Computed values

crystal & system & method & Ru–F Wiberg bond index & smallest Wiberg bond order among the Ru–OH bonds & Ru–OH Wiberg bond order (highest value) & lowest Wiberg index between ruthenium and an aqua ligand & max. WBI(Ru–OH2) \\
\hline
aqueous [RuF(OH)$_{3}$(H$_{2}$O)$_{2}$]⁻ ion & octahedral, one unpaired electron & ωB97M-V/SMD//B3LYP-D4 with no outer waters & 0.35 & 0.48 & 0.64 & 0.22 & 0.23 \\
aqueous [RuF(OH)2(H2O)3] & octahedral, doublet & ωB97M-V/SMD//B3LYP-D4 with no outer waters & 0.36 & 0.60 & 0.66 & 0.24 & 0.30 \\